Calculated properties

We ran ωB97M-V//ωB97X-D3(BJ) on Br loss from SiF₂Br₂⁺ to give SiF₂Br⁺ in the gas phase (remark: not checked against measurements) and found that its dissociation energy at 0 K is 1.45 eV.

We ran ωB97M-V//ωB97X-D3(BJ) on the gas-phase dissociation CF3CH2CHF2⁻ (rearranged) → CF3CH2 + CHF2⁻ (parent molecule: 1,1,1,3,3-pentafluoropropane) (remark: not checked against measurements; the ion is at best metastable) and found that its dissociation energy at 0 K is 2.90 eV.

We ran ωB97M-V//ωB97X-D3(BJ) on the gas-phase dissociation Sn(OH)(Me-amd)⁻ (rearranged) → Sn(OH) + Me-amd⁻ (Me-amd: N,N'-dimethylacetamidinato) (remark: not checked against measurements) and found that its dissociation energy at 0 K is 2.01 eV.

We ran ωB97M-V//ωB97X-D3(BJ) on the gas-phase dissociation V(OiPr)⁺ → V + OiPr⁺ (rearranged) (remark: not checked against measurements; a ground state's spin is unsure) and found that its dissociation energy at 0 K is 3.06 eV.